Computed values

When Al(N(CH3)2)(CH3) adsorbed on Mo(110) is calculated with optB88-vdW//rev-vdW-DF2 (remark: the same calculation in rev-vdW-DF2 missed its lab check), the formation energy relative to Al(s), CH4(g), NH3(g) and H2(g) is -0.06 eV.

We ran HSE06 hybrid DFT on oxygen vacancy near the a-Al2O3/a-InGa3Zn2O8 interface (0.3 Å into the amorphous InGa3Zn2O8 from interface 1, at a site bonded to 1 Al + 1 Ga + 1 Zn, Fermi level at the VBM of amorphous InGa3Zn2O8, against O2 molecules) (remark: one site in one model; not checked against measurements) and found that its E_form(q = 0) is 3.31 eV.

When CH2CCCHCH2CHC adsorbed on Ir(111) is calculated with RPBE//rev-vdW-DF2 (remark: the same calculation in rev-vdW-DF2 missed its lab check), the formation energy referenced to gas-phase CH4 and H2 is 8.62 eV.

When Cl_O in low-density a-InGaZnO4 (4.75 g/cm³) (at an O site originally bonded to Ga at 1.81 Å, In at 2.05 Å, In at 2.21 Å, Fermi level at the conduction band minimum, against ½Cl2 and ½O2) is calculated with r2SCAN meta-GGA (remark: a learned potential made the glass; not checked against measurements; one site in one model; may include the glass's own relaxation; the ion has left its site, so it's more like an interstitial near a neutral vacancy), the E_form, charge state -1 is 1.33 eV.